When HfZr2N in Immm (-0.75% biaxial strain in the (001) plane) is calculated with PET-OMat-S (machine-learned potential), the strain energy is 1.912 meV per atom and the ⟨σ_∥⟩ (tension positive) is -2.318 GPa. We ran HSE06+D3 on C10H6Te2 in P-1 and found that its conduction-band effective mass is 1.78 m0. We ran OFR2 on MnFeGe2 in P4/mmm (on the lattice of MnFeSi2) and found that its density of states within about 0.2 eV of the Fermi energy is 0.650 states/eV per atom, its mean magnitude of the group velocity on the Fermi surface is 3.427 10⁵ m/s, its spin polarisation in the vicinity of the Fermi level is -44.54 % and its maximum spin magnetic moment on a single atom is 0.548 μB. We ran DFT (r2SCAN) on SrPd5Ge2 in Immm (at 3 GPa) and found that its V/N is 17.5 Å³/atom.